DFT results

crystal & space group & system & theory & remark & relative volume change [%] \\
\hline
InGa$_4$PAs$_4$ & R3m, rhombohedral & P = 4 GPa & HSE06 & - & -4.846 \\
La4Ag3Au & P4/mmm & at 4 GPa & r2SCAN & - & -5.840 \\
InAlSe$_2$ & I$\bar{4}$2d, tetragonal & P = 0.5 GPa & HSE06 & - & -2.084 \\
LaInS2 & R-3m & at 1 GPa & HSE06 & - & -2.296 \\
Al$_6$C$_3$N$_2$ & R$\bar{3}$m, rhombohedral & P = 6 GPa & r2SCAN & - & -3.122 \\
C$_{10}$H$_{24}$N$_2$NiO$_6$ & C2, monoclinic & P = 2 GPa & r2SCAN+rVV10 & doubtful: two programs disagree under rVV10 & -11.27 \\
In$_3$Ga$_4$P$_3$Sb$_4$ & R3m, rhombohedral & P = 8 GPa & r2SCAN & - & -10.55 \\
TaMo$_8$ & I4/mmm, tetragonal & P = 3 GPa & r2SCAN & - & -1.103 \\
PbSnZnSe$_3$ & I4mm, tetragonal & P = 1 GPa & r2SCAN & - & -2.464 \\
SrFe$_2$Se$_6$ & P$\bar{3}$1m, trigonal & P = 0.5 GPa & PBEsol & - & -0.915 \\
C$_3$H$_3$N$_3$S$_3$ & P$\bar{1}$, triclinic & P = 1 GPa & r2SCAN+D3(BJ) & - & -5.799 \\
6R-tantalum diselenide & R3m, rhombohedral & P = 1.5 GPa & r2SCAN+D3(BJ) & - & -3.254 \\
Hf$_2$Zr$_5$C$_3$N$_4$ & R3m, rhombohedral & P = 8 GPa & r2SCAN & - & -2.931 \\
TiSn3SSe7 & P3m1 & at 2 GPa & r2SCAN+D3(BJ) & - & -5.511 \\
Li2HfF6 & P-31m & at 3 GPa & r2SCAN & - & -3.963 \\
TiNiCo$_2$ & P4/mmm, tetragonal & P = 5 GPa & PBEsol & - & -2.210 \\
In$_3$BN$_2$P$_2$ & P3m1, trigonal & P = 3 GPa & r2SCAN & - & -2.698 \\
Pt$_3$Cu$_2$ & R$\bar{3}$m, rhombohedral & P = 10 GPa & r2SCAN & - & -3.891 \\
RhIn$_3$ & P4$_2$/mnm, tetragonal & P = 6 GPa & r2SCAN & - & -5.780 \\
Ti6MnCo & I4/mmm & at 4.5 GPa & r2SCAN & - & -3.008 \\
Sc$_3$C$_2$ & R$\bar{3}$m, rhombohedral & P = 5 GPa & r2SCAN & - & -6.066 \\
Pd$_2$AuBi$_4$ & R$\bar{3}$m, rhombohedral & P = 1 GPa & r2SCAN & - & -1.130 \\
C34H42N6NiS4 & P-1 & at 3 GPa & r2SCAN+D3(BJ) & - & -16.38 \\
Cu$_4$In$_2$Sn & R$\bar{3}$m, rhombohedral & P = 6 GPa & r2SCAN & - & -7.438 \\